Computed values

crystal, space group, case, method, remark, result
tetragonal Ca4AsSe2Cl, "I4/mmm, No. 139", -, vdW-DF, -, V/N 27.6 Å³/atom
tetragonal Fr2NbSeCl5, "I4mm, No. 107", -, PBEsol, -, calculated E_g 1.55 eV
YAgCuSi2, I-4m2, -, HSE06, -, K_0 109 GPa
rhombohedral ScYO2, "R-3m, No. 166", -, RPA@r2SCAN, doubtful: it includes the strain energy of another functional's geometry, ΔH_f -3.05 eV/atom
trigonal MoVS3Se, "P3m1, No. 156", -, PBEsol+DMFT, -, largest paramagnetic-state d-shell local moment at long times 0.498 μB; largest instantaneous d-shell magnetic moment 1.817 μB; quasiparticle mass renormalization 1.473
Y2ZrP3, Fmmm, -, rSCAN, -, DOS near E_F (about ±0.4 eV) 0.267 states/eV per atom
monoclinic Fe4CoNiB4, "C2/m, No. 12", -, HSE03, -, calculated E_g 0.00 eV
La2YC3O9F3, Amm2, -, r2SCAN, -, ΔH_f -2.93 eV/atom
cubic KBaP, "F-43m, No. 216", -, HSE06, -, CBM effective mass 0.27 m0
hexagonal Ti5AlC2, "P-6m2, No. 187", -, r2SCAN, doubtful, intrinsic resistivity at 300 K 29.3 uOhm cm
zircon-type HfSiO4, -, -, HSE03, -, calculated smallest direct gap 7.329 eV
Ca3ZnO4, Pm, -, r2SCAN, -, mass density 3.380 g/cm3; mean nearest-neighbor separation 2.149 Å; a 4.784 Å; cell length b 3.833 Å; c 6.687 Å; conventional unit cell angle β 90.10 degrees
orthorhombic LaIrPt, "Imma, No. 74", -, r2SCAN, -, min. optical phonon freq. at Γ (imag. as negative) 57.92 cm-1
A15 V3Ga, -, -, SCAN, -, DOS near E_F (about ±0.2 eV) 1.690 states/eV per atom
orthorhombic ordered KVBr2.5Cl0.5, "Amm2, No. 38", -, PBEsol, not the ground state, ΔH_f -1.32 eV/atom
tetragonal Cs2LiCdF6, "I4/mmm, No. 139", -, HISS, doubtful: it relaxed to a cell whose proportions differ from the given one's by over 8%, calculated E_g 0.00 eV
cubic NbW2Mo, "F-43m, No. 216", -, SCAN+rVV10, -, Fermi velocity averaged over the Fermi surface 7.716 10⁵ m/s
YScAlN3, P3m1, -, PET-OMAD-S (machine-learned potential), -, V/N 11.2 Å³/atom
rhombohedral ScZn3InO6, "R3m, No. 160", -, PBEsol, -, K_0 150 GPa
trigonal ordered SnSSe0.5Te0.5, "P3m1, No. 156", +1% uniaxial strain parallel to [1-100], rVV10, -, min. optical phonon freq. at Γ (imag. as negative) 24.17 cm-1
BiSb3STe5, Pm, -, MACE-MPA-0+D3(BJ) (machine-learned potential), -, V/N 30.8 Å³/atom
tetragonal BaCuGaSn2, "I4mm, No. 107", -, r2SCAN, -, intrinsic resistivity at 300 K 17.3 uOhm cm
Be4Br6ICl, P1, -, LDA, -, ΔH_mix relative to Be2Br3I (Cm) and Be2Br3Cl (Cm) 2.287 meV atom⁻¹
Mn5As, Cmmm, -, r2SCAN, doubtful: it relaxed to a cell whose proportions differ from the given one's by over 8%, calculated E_g 0.00 eV
monoclinic ZrW2S5Se, "Cm, No. 8", under 3 GPa, r2SCAN+rVV10, -, min. optical phonon freq. at Γ (imag. as negative) 56.04 cm-1
delta′-Ti2N, -, (100)-plane biaxial strain: -1%, r2SCAN, -, calculated E_g 0.00 eV
orthorhombic Ru, "Cmcm, No. 63", -, PBEsol, -, DOS near E_F (about ±0.4 eV) 0.799 states/eV per atom
tetragonal TiNb2Si2, "P4/mbm, No. 127", -, MS1, -, calculated E_g 0.00 eV
CaCuSb, P63/mmc, on the lattice of CaCuAs, PET-OMat-S (machine-learned potential), -, min. optical phonon freq. at Γ (imag. as negative) -44.25 cm-1
rhombohedral KY2NbO6, "R3, No. 146", -, PBEsol, -, "single-crystal elastic constant C33 151.6 GPa; single-crystal elastic constant C44 43.42 GPa; isotropic Poisson ratio (VRH) 0.315; speed of sound (longitudinal, polycrystalline) 6.179 km/s; transverse elastic wave velocity in the polycrystal 3.213 km/s; θ_D from elastic constants 439.6 K"
Al2ZrO5, Cmcm, +0.5% biaxial strain in the (001) plane, MACE-MPA-0 (machine-learned potential), -, V/N 11.6 Å³/atom
orthorhombic InGa6P7, "Imm2, No. 44", -, vdW-DF2, -, ΔH_f -0.38 eV/atom